Computed values

VTiGe in P6̄2m by MACE-MPA-0 (machine-learned potential) => second-order elastic constant C44 94.81 GPa, ν_VRH 0.307, v_L (polycrystal) 6.306 km s⁻¹, shear sound speed (polycrystalline) 3.327 km s⁻¹, θ_D from the mean sound velocity 446.7 K
InGaP₂ in Cm by GGA-PBEsol => enthalpy of formation -0.28 eV per atom
GaB₄P₄Sb in Imm2 by r²SCAN+SOC (remark: doubtful: it includes the strain energy of another functional's geometry) => enthalpy of formation -0.15 eV per atom
Y2CrN in R-3m, +1.5% biaxial strain in the (0001) plane by HSE12s => theoretical electronic band gap 0.00 eV
ScPO₄ in Cmmm by r²SCAN => mass per unit volume 4.060 g cm⁻³, average nearest-neighbor distance 1.760 angstrom, a-axis length 6.203 angstrom, cell length b 6.586 angstrom, lattice parameter c 2.801 angstrom, average distance from the P site to its 6 nearest neighbors 1.751 angstrom [lab value: ScPO4 (pretulite, I41/amd): density = 3.71 g/cm³ (calculated from X-ray cell)]
Ag3Al5 in Amm2 by BEEF-vdW => volume per atom 17.1 Å^3/atom
CsAuS in Cmcm by GGA-PBEsol => frequency of the lowest Γ-point optical mode (negative values denote imaginary frequencies) 24.20 cm-1, average high-frequency dielectric constant 4.599, long-wavelength refractive index n_∞ averaged over polarisation directions 2.144
YTlSe₂ in P6₃/mmc by PET-OMAD-S (machine-learned potential) => enthalpy of formation -1.37 eV per atom
Li₂AgPS₄ in I4̄2m by r²SCAN => total (electronic + ionic) dielectric constant 7.4
HfPtSi in Imm2 by GGA-PBEsol => shear sound speed (polycrystalline) 2.528 km s⁻¹, θ_D from the mean sound velocity 332.5 K
MoNb₄N₅ in P6̄m2 by GGA-PBEsol => DOS within ~0.2 eV of E_F 0.236 states/eV per atom, arithmetic mean of the Voigt and Reuss shear moduli 225.9 GPa, VRH-averaged elastic modulus E 556.7 GPa, second-order elastic constant C11 631.4 GPa, second-order elastic constant C12 188.2 GPa, second-order elastic constant C13 174.9 GPa
Cd₄SSe₂Te in Pmm2 by GGA-PBEsol => frequency of the lowest Γ-point optical mode (negative values denote imaginary frequencies) 31.51 cm-1
RuPt₂Zn in P4/mmm by PET-MAD-S 1.6 (machine-learned potential) => second-order elastic constant C44 96.13 GPa, ν_VRH 0.338
Ca₂LaTaO₆ in R3̄, under 20 GPa by r²SCAN => frequency of the lowest Γ-point optical mode (negative values denote imaginary frequencies) -43.72 cm-1, average high-frequency dielectric constant 4.193, long-wavelength refractive index n_∞ averaged over polarisation directions 2.048, optical birefringence (extraordinary minus ordinary) -0.052
MoPdZn2 in P4/mmm by PET-OMat-S (machine-learned potential) => K_0 150 GPa
KPS₂ in P3̄m1 by GGA-PBEsol => volume per atom 20.7 Å^3/atom
Pb₂Zn₂S₃Te in Pm by HSE (remark: without LO-TO splitting) => highest optical phonon frequency at Γ 330 cm-1
W₂CrSe₄Te₂ in P3m1, -2.4% uniaxial deformation along [0001] by r²SCAN+rVV10 (remark: not the ground state; doubtful) => a-axis length 3.350 angstrom, lattice parameter c 20.26 angstrom, mass per unit volume 8.351 g cm⁻³, average nearest-neighbor distance 2.556 angstrom, shortest Se–neighbor distance in the first coordination shell 2.539 angstrom, maximum first-shell bond length around selenium 2.540 angstrom
Ti₂Mn₂Ru in R3̄m by r²SCAN (remark: doubtful) => enthalpy of formation -0.22 eV per atom
Pt₂ZnCu₅ in I4/mmm by PET-OMAD-S (machine-learned potential) => volume per atom 12.5 Å^3/atom
Lu₂HfIr₃Co₃In₃ in Imm2 by rev-vdW-DF2 (remark: not the ground state; doubtful: it includes the strain energy of another functional's geometry) => ΔE_mix vs. F4̄3m LuIrCoIn and F4̄3m HfIrCoIn -9.852 meV per atom
SnSiO₄ in P1 by GGA-PBEsol => mean bond length at the Si site for 4-fold coordination 1.630 angstrom
BaCa₃Se₄ in Pm3̄m by GGA-PBEsol => total (electronic + ionic) dielectric constant 17.0
Ag₂HfWO₆ in R3̄ by HSE => CBM effective mass 0.51 mₑ